PET-OMat-S (machine-learned potential) gives Pb1 Si14 Sn1 in P-42m, #111 a mean atomic volume of 22.3 Å3/atom. MACE-MPA-0 (machine-learned potential) predicts that FeMoPBi in P3m1 has a mean atomic volume of 16.7 Å3/atom. PET-MAD-S 1.6 (machine-learned potential) gives Al1 Ge1 Mo6 in Pm-3, #200 a mean atomic volume of 15.1 Å3/atom. rev-vdW-DF2 gives Sn4ZnS5 in I4/mmm (at 4.5 GPa) a mean atomic volume of 21.8 Å3/atom.